DFT results

PBEsol+D3(BJ) gives a neutral I vacancy (site 2 of 3) in N2H3I3 in P21/m (32-atom cell) a total magnetic moment per cell of 1 μB and a maximum local spin moment of 0.525 μB.

DFT-HSE06 gives the (100) surface of ScFeC2 in P4/nmm (5.0 Å film) a theoretical energy gap of 0.00 eV.

r2SCAN+SOC predicts that the (100) surface of ZrAg2 in #139 (8.8 Å film) has a density of states N(E) averaged over approximately EF ± 0.2 eV of 0.631 states/eV per atom.

SevenNet-0 (machine-learned potential) gives RbKC2O2 in #63 a volume per atom of 21.6 A^3/atom.